Crystal, Space group, System, Theory, Result
ZrSnSSe3, "P1, no. 1", -, r2SCAN+D3(BJ), electronic density of states near the Fermi level (within about 0.4 eV) 0.236 states/eV per atom
WRuNi2, P4/mmm, "neutral Ni-on-Ru antisite, 32-atom cell", HISS, electronic density of states near the Fermi level (within about 0.4 eV) 0.561 states/eV per atom
La2Pt4Al3Sn, P-4m2, -, GGA-PBEsol, electronic density of states near the Fermi level (within about 0.4 eV) 0.593 states/eV per atom
MnPd6Al, "P4/mmm, no. 123", "neutral carbon at an interstitial site, 32-atom cell", GGA-PBEsol, electronic density of states near the Fermi level (within about 0.4 eV) 0.683 states/eV per atom; spin polarization near the Fermi level 12.97 %; net magnetic moment of the simulation cell (spin only) 15.53 μ_B; largest local magnetic moment (spin contribution) 3.810 μ_B
Ni6Ge2Si, "P-62m, no. 189", "platinum atom occupying a nickel lattice site (13-fold site), 1 in 18", HSEsol, electronic density of states near the Fermi level (within about 0.4 eV) 0.209 states/eV per atom
Nb8CuNi3Al12, "R-3m, no. 166", -, SOGGA, electronic density of states near the Fermi level (within about 0.4 eV) 0.573 states/eV per atom
Sn4As3S, "Cmmm, no. 65", -, r2SCAN+rVV10, electronic density of states near the Fermi level (within about 0.4 eV) 0.390 states/eV per atom
Hf10Ge7, "P-31m, no. 162", "neutral hafnium vacancy (site 2 of 3), 34-atom cell", GGA-PBEsol, electronic density of states near the Fermi level (within about 0.4 eV) 0.576 states/eV per atom
CsCl-type PdAl, -, "nickel atom occupying a palladium lattice site, 1 in 16", DFT-LDA, electronic density of states near the Fermi level (within about 0.4 eV) 0.338 states/eV per atom
La5Ga2, "C2/c, no. 15", -, mBEEF, electronic density of states near the Fermi level (within about 0.4 eV) 1.174 states/eV per atom
Sr4Se3, "C2/m, no. 12", -, vdW-DF-cx, electronic density of states near the Fermi level (within about 0.4 eV) 0.275 states/eV per atom
Mg2NiAg, Fm-3m, "neutral Mg vacancy, 32-atom cell", DFT-LDA, electronic density of states near the Fermi level (within about 0.4 eV) 0.430 states/eV per atom
Hf3Si2, P4/mbm, "Pt substituting for Si, 1 in 12", GGA-PBEsol, electronic density of states near the Fermi level (within about 0.4 eV) 0.698 states/eV per atom
ZrTaO4, P-1, "Nb substituting for Zr, 1 in 6", BEEF-vdW, electronic density of states near the Fermi level (within about 0.4 eV) 0.262 states/eV per atom
BaPtAl2, R3m, "neutral Al vacancy (site 1 of 2), 32-atom cell", v2-sregTM, electronic density of states near the Fermi level (within about 0.4 eV) 0.661 states/eV per atom
Sc2HfB6, P6/mmm, -, WC, electronic density of states near the Fermi level (within about 0.4 eV) 0.248 states/eV per atom
Ba3Sr, P-6m2, "Lu substituting for Ba (next to 12 Ba), 1 in 27", GGA-PBEsol, electronic density of states near the Fermi level (within about 0.4 eV) 1.623 states/eV per atom
Nb2AlC MAX phase, "P63/mmc, no. 194", "arsenic atom occupying a niobium lattice site, 1 in 16", GGA-PBEsol, electronic density of states near the Fermi level (within about 0.4 eV) 0.386 states/eV per atom
AgCu3Zn4, "P4/mmm, no. 123", "gold atom occupying a copper lattice site (site 3 of 3), 1 in 12", r2SCAN meta-GGA, electronic density of states near the Fermi level (within about 0.4 eV) 0.242 states/eV per atom
AgSn2InTe4, "P2/m, no. 10", "neutral native silver interstitial, 32-atom cell", rev-vdW-DF2, electronic density of states near the Fermi level (within about 0.4 eV) 0.373 states/eV per atom
MgNi2Te3, "P6322, no. 182", -, HISS, electronic density of states near the Fermi level (within about 0.4 eV) 0.374 states/eV per atom; maximum phonon frequency at Γ (simulation cell) 287.2 cm⁻¹
Cu3Au-type Pt3Sn, -, "zinc atom occupying a tin lattice site, 11.1% Zn", r2SCAN meta-GGA, electronic density of states near the Fermi level (within about 0.4 eV) 0.386 states/eV per atom
rock-salt CdO, -, -, GGA-PBEsol, electronic density of states near the Fermi level (within about 0.4 eV) 0.295 states/eV per atom
Zr2S, P63/mmc, "Mo substituting for Zr, 1 in 16", OFR2, electronic density of states near the Fermi level (within about 0.4 eV) 0.663 states/eV per atom
SrPdIn, "P31m, no. 157", -, HSE06 hybrid DFT, electronic density of states near the Fermi level (within about 0.4 eV) 0.465 states/eV per atom
PtInF6, "P-1, no. 2", "neutral platinum vacancy, 32-atom cell", r2SCAN+D3(BJ), electronic density of states near the Fermi level (within about 0.4 eV) 0.000 states/eV per atom
Sc6Sb3AsSe2, C2/m, "neutral Sb-on-Se antisite, 36-atom cell", r2SCAN+SOC, electronic density of states near the Fermi level (within about 0.4 eV) 0.342 states/eV per atom
TiCr6P4, "P-6m2, no. 187", -, vdW-DF, electronic density of states near the Fermi level (within about 0.4 eV) 1.021 states/eV per atom
CrAl2, "Cmcm, no. 63", "neutral chromium vacancy, 48-atom cell", r2SCAN+rVV10, electronic density of states near the Fermi level (within about 0.4 eV) 0.336 states/eV per atom; spin polarization near the Fermi level -2.60 %; net magnetic moment of the simulation cell (spin only) 2.791 μ_B; largest local magnetic moment (spin contribution) 2.501 μ_B
CoSe, "P-3m1, no. 164", "arsenic atom occupying a selenium lattice site, 1 in 18", r2SCAN+rVV10+SOC, electronic density of states near the Fermi level (within about 0.4 eV) 0.932 states/eV per atom
Hf2Zr2TaS10, "P-3m1, no. 164", "neutral sulfur vacancy (site 1 of 5), 45-atom cell", MS1, electronic density of states near the Fermi level (within about 0.4 eV) 0.319 states/eV per atom
Sr2MgPd4Sb3, "P-4m2, no. 115", "neutral palladium vacancy (site 1 of 3), 30-atom cell", GGA-PBEsol, electronic density of states near the Fermi level (within about 0.4 eV) 0.443 states/eV per atom